Simulation summary

- reaction Ru(EtCp)2* → Ru(EtCp)* + (EtCp)* on Al-terminated RuAl(100) precovered with 14.9 Al per nm², 1.61 nm² cell: optB88-vdW//rev-vdW-DF2 (remark: the same calculation in rev-vdW-DF2 missed its lab check on clean surfaces' barriers; the barrier may be too high, as the path starts above the reactants' lowest state; the layer is metastable; the path may rise further; only an estimate, as no saddle converged) forward activation barrier from the adsorbed reactant 2.77 eV, apparent activation energy relative to the gas-phase reactant 1.65 eV
- the reaction Ru(C2H5)Cp(CO)2* → Ru(C2H5)(CO)2* + (Cp)* on Ru(0001) precovered with 3.8 NH per nm², 1.59 nm² cell: r²SCAN+rVV10//rev-vdW-DF2 (remark: the same calculation in rev-vdW-DF2 missed its lab check on clean surfaces' barriers; DFT didn't follow the whole path) forward activation barrier from the adsorbed reactant 0.61 eV, apparent activation energy relative to the gas-phase reactant -2.15 eV
- surface reaction MoO(acac)(ads) → Mo(acac)(ads) + O(ads) on Mo(321), acac: acetylacetonate: rev-vdW-DF2 (remark: this method missed its lab check) forward activation barrier from the adsorbed reactant 0.88 eV
- reaction Si2Cl6* → 2 SiCl3* on Ni/Si-terminated NiSi(111) precovered with 7.8 Ni per nm², 1.16 nm² cell: optB88-vdW//rev-vdW-DF2 (remark: the same calculation in rev-vdW-DF2 missed its lab check on clean surfaces' barriers; an adsorbed state may be short-lived; the path may rise further; only an estimate, as no saddle converged; the top lies below the separated reactants or products) forward activation barrier from the adsorbed reactant -0.02 eV
- reaction Rh(hfac)(CO)2* → Rh(CO)2* + hfac* on Rh(111) precovered with 4.5 C2H5 per nm², 1.57 nm² cell, hfac: hexafluoroacetylacetonate: optB88-vdW//rev-vdW-DF2 (remark: the same calculation in rev-vdW-DF2 missed its lab check on clean surfaces' barriers) forward activation barrier from the adsorbed reactant 2.06 eV, apparent activation energy relative to the gas-phase reactant -0.35 eV, coverage-induced shift of the transition-state energy from its clean-surface value, both relative to the gas phase 2.17 eV
- loss of one I atom from adsorbed SiI4 to the Co/Si-terminated CoSi2(110) surface, leaving SiI3* and I*: optB88-vdW//rev-vdW-DF2 (remark: the same calculation in rev-vdW-DF2 missed its lab check) forward activation barrier from the adsorbed reactant 0.05 eV, apparent activation energy relative to the gas-phase reactant -1.26 eV
- step Al(N,N'-dimethylacetamidinate)(CH3)* → Al(CH3)* + N,N'-dimethylacetamidinate* on Al-terminated Ni2Al3(10-11), Me-amd: N,N'-dimethylacetamidinate: r²SCAN+rVV10//rev-vdW-DF2 (remark: the same calculation in rev-vdW-DF2 missed its lab check) forward activation barrier from the adsorbed reactant 0.88 eV
- the reaction Mo(N(CH3)2)4* → Mo(N(CH3)2)3* + N(CH3)2* on Si-terminated tetragonal MoSi2(112) precovered with 3.6 N(CH3)2 per nm², 1.65 nm² cell: optB88-vdW//rev-vdW-DF2 (remark: the same calculation in rev-vdW-DF2 missed its lab check on clean surfaces' barriers) forward activation barrier from the adsorbed reactant 1.50 eV, apparent activation energy relative to the gas-phase reactant 0.53 eV
- the reaction Ir(CH2CHCHCH2)(Cp)* → Ir(cyclo[CCHCHCHCH])(CH2CHCHCH2)* + H* on Ir(211) precovered with 7.7 O per nm², 1.82 nm² cell: optB88-vdW//rev-vdW-DF2 (remark: the same calculation in rev-vdW-DF2 missed its lab check on clean surfaces' barriers) forward activation barrier from the adsorbed reactant 1.34 eV, apparent activation energy relative to the gas-phase reactant -1.03 eV, coverage-induced shift of the transition-state energy from its clean-surface value, both relative to the gas phase 2.92 eV
- loss of one H atom from adsorbed CH4 to the Si/Ti-terminated Ti5Si3(0001) surface, leaving CH3* and H*: RPBE//rev-vdW-DF2 (remark: the program warned about an electronic state; the reactant is unbound in this method, so this means little) forward activation barrier from the adsorbed reactant 0.82 eV
- reaction Cu(hfac)(cod)* → Cu(hfac)* + cod* on Al-terminated θ-CuAl2(001) precovered with 3.8 CH3 per nm², 1.83 nm² cell, cod: 1,5-cyclooctadiene, hfac: hexafluoroacetylacetonate: r²SCAN+rVV10//rev-vdW-DF2 (remark: the same calculation in rev-vdW-DF2 missed its lab check on clean surfaces' barriers; the surface itself rearranges; a bond is so stretched that an adsorbate may be little more than its pieces; an adsorbed state may be short-lived; it may split as it lands; the saddle has no imaginary mode on a rigid slab; the search may have missed a lower arrangement of the layer; further bonds break past the saddle) forward activation barrier from the adsorbed reactant 1.09 eV